Calculated properties

When the (101) surface plane of PdSe (palladium(II) selenide) (P4<sub>2</sub>/mmc) (12.7 Å film) is calculated with MACE-MPA-0 (machine-learned potential), the surface energy is 0.58 J/m².
We ran HISS on the (100) surface of MoNi2Si2 (P4/mbm) (16.8 Å film) (remark: doubtful: it includes the strain energy of another functional's geometry) and found that its surface energy is 2.80 J/m².
We ran DFT-HSE06 on the Ge1 La1 N1 Pd1(100) surface (P4/nmm) (3.9 Å film) (remark: doubtful: it includes the strain energy of another functional's geometry) and found that its surface energy is 0.89 J/m².
We ran DFT-PBEsol on the Ge1 Pd1 Y2(100) surface (P2<sub>1</sub>/m) (10.8 Å film) and found that its surface energy is 0.98 J/m².
We ran DFT-PBEsol on the Cr1 Fe3 Nb2(10-10) surface (P6<sub>3</sub>/mmc) (12.5 Å film) and found that its surface energy is 3.23 J/m².
When the Au1 Pd1 Zr4(110) surface (P4/mmm) (9.3 Å film) is calculated with DFT-PBEsol, the surface energy is 1.90 J/m².
We ran DFT-r2SCAN on the Mo1 V5(100) surface (C2/m) (11.0 Å film) and found that its surface energy is 3.00 J/m².
When the Hf2 Rh1 Ru1(110) surface (Fm-3m) (9.1 Å film) is calculated with DFT-PBEsol, the surface energy is 1.96 J/m².